Task: estimate the GGA-PBE result for PdCoSi$_2$ (space group P4/mmm) (remark: without LO-TO splitting).
Answer: highest optical phonon frequency at Γ 353 cm-1

Task: estimate the GGA-PBE result for TiCrC$_2$ (space group P4/mmm) (remark: not the ground state; without LO-TO splitting).
Answer: highest optical phonon frequency at Γ 707 cm-1

Task: estimate the PET-MAD-S 1.6 (machine-learned potential) result for V$_2$W$_3$N$_5$ (space group P$\bar{6}$m2) (remark: without LO-TO splitting).
Answer: highest optical phonon frequency at Γ 610 cm-1

Task: estimate the PET-OMat-S (machine-learned potential) result for TiWAgCu (space group P4mm) (remark: without LO-TO splitting).
Answer: highest optical phonon frequency at Γ 234 cm-1